Computed values

- Cs2NiVS4 (space group C2/c): r2SCAN+rVV10 formation energy -1.2 eV/atom
- MgMn2S4 (space group Imma, no. 74): r2SCAN meta-GGA volume 19 Å³/atom
- Ba6AsSe2Cl3 (space group C2/m): r2SCAN+rVV10 mean Bader charge (Ba) 1.30 e, mean Bader charge (As) -1.94 e, mean Bader charge (Se) -1.52 e, mean Bader charge (Cl) -0.94 e
- Ra3Se2Te (space group P-3m1, no. 164): r2SCAN+SOC valence spin splitting 0.00 meV, valence spin splitting coefficient α 0.00 eV Å, conduction spin splitting 0.00 meV, conduction spin splitting coefficient α 0.00 eV Å